The reaction SiMe3(NMe2) → SiMe3* + NMe2* (dissociative adsorption) on bare α-quartz SiO2(0001), closed by siloxane bridges (1.44 nm² simulation cell) was studied in r2SCAN+rVV10 (remark: not checked against measurements; may be largely strain), where its E(product) − E(separated reactants) equals 2.91 eV.
Within r2SCAN, the Si self-interstitial (Si(i)) in vanadium disilicide [P6_222] (remark: not checked against measurements) is found to have a migration volume along c of -0.2 Å³, a Vineyard prefactor of the jump rate, c-axis hop of 25 THz and a modulus of the saddle-point imaginary phonon frequency for c-axis migration of 3.0 THz.